hydroxylated α-Al2O3(0001), with 15.3 bridging OH per nm², recoil ejection of H from the surface, kick along the outward normal to the H atom, which has 1 H-O bond to the surface and is outermost, 1.37 nm² cell at 0 K, one trajectory after a recoil of 5.321 eV by r2SCAN molecular dynamics → largest force drawing H back toward the surface 6.13 eV/Å, H rise at F<sub>max</sub> 0.35 Å, angle between the flight direction and the surface normal as the H comes clear 24 degrees, parallel kinetic energy E<sub>∥</sub> of H on clearing the surface 0.04 eV, slab kinetic energy as the H atom clears the surface 0.07 eV, maximum slab-atom displacement d<sub>max</sub> as the H clears the surface 0.19 Å